DFT results

Mo6PtAl (space group Pm-3), neutral Pt vacancy, 32-atom cell
functional: PBE
average displacement of first-nearest-neighbor atoms away from the defect site: -0.059 Å
maximum change in position of a host atom: 0.060 Å

ordered W<sub>0.5</sub>Mo<sub>0.5</sub>N (space group #26), neutral vacancy on the N sublattice (next to 2 Mo and 4 W), 32-atom cell
functional: r2SCAN
average displacement of first-nearest-neighbor atoms away from the defect site: -0.017 Å
maximum change in position of a host atom: 0.086 Å

GeN<sub>4</sub>Si<sub>2</sub> (space group #6), neutral vacancy on the Si sublattice (site 1 of 4), 28-atom cell
functional: PBE
average displacement of first-nearest-neighbor atoms away from the defect site: 0.146 Å
maximum change in position of a host atom: 0.204 Å

ordered Ge<sub>1.5</sub>Si<sub>1.5</sub>N<sub>4</sub> (space group #174), neutral vacancy on the N sublattice (next to 3 Si), 28-atom cell
functional: PBEsol
average displacement of first-nearest-neighbor atoms away from the defect site: -0.086 Å
maximum change in position of a host atom: 0.090 Å

CHf<sub>2</sub>O (space group #166), neutral vacancy on the Hf sublattice, 28-atom cell
functional: PBEsol
average displacement of first-nearest-neighbor atoms away from the defect site: 0.108 Å
maximum change in position of a host atom: 0.157 Å

RuNiAl2 (space group Fm-3m), neutral Al-on-Ru antisite, 32-atom cell
functional: PBEsol
average displacement of first-nearest-neighbor atoms away from the defect site: 0.070 Å
maximum change in position of a host atom: 0.070 Å

SnSi5C6 (space group P3m1), neutral C-on-Si antisite (site 4 of 5), 36-atom cell
functional: PBE
average displacement of first-nearest-neighbor atoms away from the defect site: -0.217 Å
maximum change in position of a host atom: 0.260 Å

ordered Sn<sub>0.125</sub>Si<sub>0.875</sub>C (space group #8), neutral vacancy on the C sublattice (site 8 of 8), 32-atom cell
functional: r2SCAN
average displacement of first-nearest-neighbor atoms away from the defect site: -0.007 Å
maximum change in position of a host atom: 0.550 Å

ordered InP<sub>0.5</sub>Sb<sub>0.5</sub> (space group #156), neutral Sb antisite on the In site (next to 3 P and 1 Sb), 36-atom cell
functional: PBEsol
average displacement of first-nearest-neighbor atoms away from the defect site: 0.102 Å
maximum change in position of a host atom: 0.181 Å

B2 GaNi (space group #221), neutral vacancy on the Ga sublattice, 32-atom cell
functional: PBE
average displacement of first-nearest-neighbor atoms away from the defect site: 0.027 Å
maximum change in position of a host atom: 0.083 Å

Ir<sub>2</sub>O<sub>8</sub>RuW (space group #65), neutral vacancy on the O sublattice (next to 1 Ir, 1 Ru and 1 W), 24-atom cell
functional: PBE
average displacement of first-nearest-neighbor atoms away from the defect site: -0.153 Å
maximum change in position of a host atom: 0.547 Å

Pt2Mo-type VNi2 (space group Immm), neutral V vacancy, 27-atom cell
functional: r2SCAN
average displacement of first-nearest-neighbor atoms away from the defect site: -0.040 Å
maximum change in position of a host atom: 0.201 Å

InTe (space group #194), neutral vacancy on the In sublattice, 32-atom cell
functional: PBE+D3(BJ)
average displacement of first-nearest-neighbor atoms away from the defect site: -0.727 Å
maximum change in position of a host atom: 1.343 Å

ordered GaSe<sub>0.5</sub>S<sub>0.5</sub> (space group #187), neutral S antisite on the Se site, 32-atom cell
functional: PBE+D3(BJ)
average displacement of first-nearest-neighbor atoms away from the defect site: -0.032 Å
maximum change in position of a host atom: 0.032 Å

Bi3TeSe2 (space group P3m1), neutral Bi vacancy (site 6 of 6), 36-atom cell
functional: rev-vdW-DF2
average displacement of first-nearest-neighbor atoms away from the defect site: 0.097 Å
maximum change in position of a host atom: 0.173 Å

ordered Hf<sub>0.75</sub>Zr<sub>0.25</sub>N (space group #8), neutral Hf antisite on the Zr site, 40-atom cell
functional: PBE
average displacement of first-nearest-neighbor atoms away from the defect site: -0.018 Å
maximum change in position of a host atom: 0.019 Å

Si5C (space group I-4m2), neutral C vacancy, 54-atom cell
functional: r2SCAN
average displacement of first-nearest-neighbor atoms away from the defect site: 0.073 Å
maximum change in position of a host atom: 0.259 Å

MoS<sub>2</sub>Te<sub>2</sub>Ti (space group #156), neutral Mo antisite on the Te site (next to 3 Mo), 24-atom cell
functional: rev-vdW-DF2
average displacement of first-nearest-neighbor atoms away from the defect site: -0.156 Å
maximum change in position of a host atom: 0.162 Å

Mo<sub>3</sub>N<sub>4</sub>V (space group #164), neutral vacancy on the N sublattice (next to 6 Mo), 32-atom cell
functional: r2SCAN
average displacement of first-nearest-neighbor atoms away from the defect site: -0.013 Å
maximum change in position of a host atom: 0.064 Å

ZrNbC2 (space group R-3m), neutral C vacancy, 28-atom cell
functional: PBE
average displacement of first-nearest-neighbor atoms away from the defect site: 0.095 Å
maximum change in position of a host atom: 0.122 Å

BaCdPF (space group P4/nmm), neutral Cd vacancy, 32-atom cell
functional: PBEsol
average displacement of first-nearest-neighbor atoms away from the defect site: 0.036 Å
maximum change in position of a host atom: 0.226 Å

ordered Cd<sub>0.5</sub>Zn<sub>0.5</sub>S (space group #160), neutral vacancy on the S sublattice (next to 4 Zn), 32-atom cell
functional: PBEsol
average displacement of first-nearest-neighbor atoms away from the defect site: -0.063 Å
maximum change in position of a host atom: 0.657 Å

ordered LuTa<sub>0.5</sub>Nb<sub>0.5</sub>O<sub>4</sub> (space group #3), neutral vacancy on the Lu sublattice (site 1 of 2), 24-atom cell
functional: PBE
average displacement of first-nearest-neighbor atoms away from the defect site: 0.171 Å
maximum change in position of a host atom: 0.315 Å

Li<sub>2</sub>N<sub>2</sub>Zr (space group #164), neutral vacancy on the Zr sublattice, 45-atom cell
functional: PBE
average displacement of first-nearest-neighbor atoms away from the defect site: 0.167 Å
maximum change in position of a host atom: 0.278 Å

zinc blende CdTe, neutral vacancy on the Cd sublattice, 32-atom cell
functional: LDA
average displacement of first-nearest-neighbor atoms away from the defect site: -0.320 Å
maximum change in position of a host atom: 0.320 Å

ordered Hf<sub>0.2</sub>Zr<sub>0.4</sub>Ti<sub>0.4</sub>N (space group #8), neutral vacancy on the Ti sublattice (site 1 of 2), 30-atom cell
functional: r2SCAN
average displacement of first-nearest-neighbor atoms away from the defect site: 0.128 Å
maximum change in position of a host atom: 0.165 Å

Cd<sub>3</sub>Sc (space group #194), neutral Cd antisite on the Sc site, 24-atom cell
functional: r2SCAN
average displacement of first-nearest-neighbor atoms away from the defect site: -0.001 Å
maximum change in position of a host atom: 0.089 Å

rhombohedral AlLaO3 (space group R-3c), neutral La vacancy, 40-atom cell
functional: PBEsol
average displacement of first-nearest-neighbor atoms away from the defect site: 0.092 Å
maximum change in position of a host atom: 0.269 Å

MoPtSe<sub>3</sub>Te (space group #156), neutral Te antisite on the Pt site, 24-atom cell
functional: rev-vdW-DF2
average displacement of first-nearest-neighbor atoms away from the defect site: 0.202 Å
maximum change in position of a host atom: 0.205 Å

ordered Ta<sub>0.5</sub>Nb<sub>0.5</sub>N (space group #187), neutral vacancy on the Ta sublattice, 36-atom cell
functional: PBEsol
average displacement of first-nearest-neighbor atoms away from the defect site: 0.089 Å
maximum change in position of a host atom: 0.110 Å

α-GeTe (space group #160), neutral vacancy on the Ge sublattice, 32-atom cell
functional: PBE
average displacement of first-nearest-neighbor atoms away from the defect site: 0.056 Å
maximum change in position of a host atom: 0.137 Å

GaN<sub>5</sub>Sr<sub>6</sub> (space group #193), neutral vacancy on the Sr sublattice, 24-atom cell
functional: r2SCAN
average displacement of first-nearest-neighbor atoms away from the defect site: 0.184 Å
maximum change in position of a host atom: 0.432 Å